Simulation summary

LaSb5O12 (R-3m), (0001) facet, half a layer of La termination above Sb by r2SCAN meta-GGA => outer atoms move out from slab middle (La) -0.18 Å